MgZn₂S₂Te in P3m1, constrained to the CdZn₂S₂Te lattice | mBJ | calculated lowest direct band-gap energy E_dir 1.776 eV
Fe₄Ga₃ in I4/mmm | BLYP | total magnetic moment per atom 1.23 μB per atom
ZrSn₂S₆ in R3̄, constrained to the ZrSn₂Se₆ lattice | r2SCAN+D3(BJ) (remark: without LO-TO splitting) | ω_max(Γ) 300 cm⁻¹
ScHfN in P6̄m2 | DFT (PBEsol) | ΔH_f -1.34 eV/atom
Pb₂CdSnSe₄ in P2/m | DFT (r2SCAN) | ΔH_f -0.59 eV/atom
BaCd₃Se₄ in P6₃/mmc | DFT (PBEsol) | softest optical mode frequency at q = 0 (negative if unstable) -32.39 cm⁻¹
ScAgTe₂ in P4̄m2 | TPSSh (remark: doubtful: it includes the strain energy of another functional's geometry) | E − E(P3̄m1) 83.17 meV/atom
LaMnPb in P4/nmm | DFT (PBEsol) (remark: not the ground state) | total magnetic moment per atom 1.25 μB per atom
CsAgSi₂ in P4₂/mmc | hybrid DFT (HSE06) | calculated bandgap 1.23 eV
Sc₂CH₂ in P3̄m1, under biaxial strain of +0.5% in the (0001) plane | rMS-RPBEl | cell volume per atom 11.1 A^3/atom
Al₂S₂Se in I4₁md | DFT (PBEsol) | electron effective mass 0.36 m_0
Sc₄AgAl₃ in Pmmm | PET-OMAD-S (machine-learned potential) (remark: without LO-TO splitting) | ω_max(Γ) 328 cm⁻¹